Calculated properties

Calculations on Ru at the Σ7 (321)[-111] symmetric tilt grain boundary in fcc Cu (one solute atom per 0.96 nm²) with RPBE (remark: the same calculation in r2SCAN missed its lab check) yield a segregation energy at the preferred site with respect to the substitutional position in bulk Cu (negative = exothermic) of -0.03 eV.
With r2SCAN meta-GGA, we obtain for Ni at the coincidence-site interface joining Cu(001) to TiN(001) (solute at an Cu site, 1.3 Å from the interface plane, 0.83 nm² of interface per solute atom, matching 13:9 surface unit cells, rotated 33.7°, TiN at 1.5% and 1.5% strain) (remark: not checked against measurements; an idealized interface, with no sites tried inside the TiN) a dopant or impurity segregation energy, bulk Cu substitutional site as zero (negative if trapped) of -0.13 eV.
With r2SCAN meta-GGA, we obtain for Li at the Cu(111)/Ru(0001) coincidence interface (solute on the most open Cu site, 0.72 nm² per solute atom, 13:12 surface-cell match, 16.1° rotation, Ru strain -2.7% and -2.7%) (remark: not checked against measurements; an idealized interface, with no sites tried inside the Ru) a dopant or impurity segregation energy, bulk Cu substitutional site as zero (negative if trapped) of -0.15 eV.
Calculations on niobium at the coincidence-lattice interface of copper (111) with the tantalum-terminated (0001) face of WC-type TaN (substitutional at the most loosely packed Cu site, 0.66 nm² per solute, 4:3 supercell matching, rotation 30°, in-plane strain in TaN of -0.6% and -0.6%) with r2SCAN meta-GGA (remark: not checked against measurements; an idealized interface, with no sites tried inside the TaN) yield a dopant or impurity segregation energy, bulk Cu substitutional site as zero (negative if trapped) of -0.77 eV.